{"compound": "ScTiNiSi2 (scandium titanium nickel silicide)", "space_group": "C2/m, No. 12", "method": "DFT-r2SCAN", "G-modulus [GPa]": 83, "Young modulus [GPa]": 210}
{"compound": "half-Heusler MgPtSb", "method": "DFT-r2SCAN", "ΔHf [eV/atom]": -0.79}
{"compound": "GdNi4Al", "space_group": "Cmmm", "system": "(131) surface", "method": "DFT-r2SCAN", "surface formation energy [J m⁻²]": 1.92}
{"compound": "NH4In4I5", "space_group": "P-4, No. 81", "method": "DFT-r2SCAN", "V/N [A^3/atom]": 28.0}
{"compound": "KSc2AsS2", "space_group": "P63/mmc, No. 194", "system": "(10-12) face", "method": "r2SCAN+rVV10", "surface formation energy [J m⁻²]": 0.82}
{"compound": "NaLiCa2Mn2V4(PO4)6", "space_group": "P1, No. 1", "method": "r2SCAN+U", "V/N [A^3/atom]": 11.4}
{"compound": "Ni12Ge2As2P2H", "space_group": "P1, No. 1", "system": "non-spin-polarized", "method": "DFT-r2SCAN", "ρ_calc [g/cm³]": 8.30, "cohesive energy [eV/atom]": 4.40, "total DOS at the Fermi energy [per eV per atom]": 0.564}
{"compound": "GaAsO3", "space_group": "P6322, No. 182", "method": "r2SCAN+rVV10", "calculated E_gap [eV]": 4.07}
{"compound": "Fe2GaB2H", "space_group": "Cmmm", "method": "DFT-r2SCAN", "net spin moment [μB/atom]": 0.00}
{"compound": "Hf4CN2", "space_group": "C2/m, No. 12", "system": "dilute solid solution of copper", "method": "DFT-r2SCAN", "solution energy of Cu [eV]": 1.67, "E_sol(Cu) at the solubility limit [eV]": 2.20, "Cu-induced volume change per dopant atom [Å³]": 10.7, "solution enthalpy difference (at saturation minus from the element) [eV]": 0.54}
{"compound": "Ti6TaPd9 intermetallic", "space_group": "Fmmm, No. 69", "method": "DFT-r2SCAN", "G-modulus [GPa]": 42, "Young modulus [GPa]": 116}
{"compound": "BaSr3Cu12O16 (barium strontium copper oxide)", "space_group": "Immm, No. 71", "system": "(013) face", "method": "DFT-r2SCAN", "remark": "may be polar", "surface formation energy [J m⁻²]": 0.90}
{"compound": "Ba4Zn4Ge19 (barium zinc germanide)", "space_group": "R3, No. 146", "method": "DFT-HSE06", "calculated lowest direct bandgap [eV]": 0.62, "calculated energy gap including spin-orbit interaction [eV]": 0.53}
{"compound": "CsGd3Cu2O6 (cesium gadolinium copper oxide)", "space_group": "R-3m, No. 166", "method": "r2SCAN+U+rVV10", "calculated lowest direct bandgap [eV]": 2.63}
{"compound": "CuTaO3 (copper tantalum oxide)", "space_group": "R-3, No. 148", "system": "(0001) face", "method": "r2SCAN+U+rVV10", "ionization potential (IP) [eV]": 5.54}
{"compound": "Ba5V3O12Cl", "space_group": "P63/m", "method": "r2SCAN+U", "G-modulus [GPa]": 29, "Young modulus [GPa]": 76}